r2SCAN gives Br3SrTl in P2_1/m an Eg (r2SCAN, no SOC) of 3.97 eV. r2SCAN+rVV10 predicts that Ag2HgSiTe2Se2 in C2 has an energy offset between the first and second valence bands of 0.06 eV.